bare W(110) versus amorphous Si3N4 with 4.3 NH2 and 4.3 NH per nm², initial uptake of HfI4 after the inhibitor butanal (100 Pa; a full layer wherever it stays), precursor at 10 Pa by transition-state theory on r2SCAN+rVV10 (no better than guessing on published processes) (remark: this method missed its lab check on sticking probabilities; first steps on ideal surfaces, not a film's selectivity; one patch of a glass that a learned potential made; the limits are for a further step that takes 1 s or no time; the slab has a lower form; this approach missed its lab check on selectivity; uptake on Si3N4 may be too high; uptake on W(110) is rough) -> log10 uptake-rate ratio, W(110) over Si<sub>3</sub>N<sub>4</sub>, at 150 °C (lower bound) -21.4, log10 uptake-rate ratio, W(110) over Si<sub>3</sub>N<sub>4</sub>, at 250 °C (lower bound) -19.5, log10 uptake-rate ratio, W(110) over Si<sub>3</sub>N<sub>4</sub>, at 350 °C (lower bound) -19.2, maximum log10 ratio of uptake rates, W(110) over Si<sub>3</sub>N<sub>4</sub>, at 150 °C (upper bound) -6.1, maximum log10 ratio of uptake rates, W(110) over Si<sub>3</sub>N<sub>4</sub>, at 250 °C (upper bound) -6.1, maximum log10 ratio of uptake rates, W(110) over Si<sub>3</sub>N<sub>4</sub>, at 350 °C (upper bound) -6.0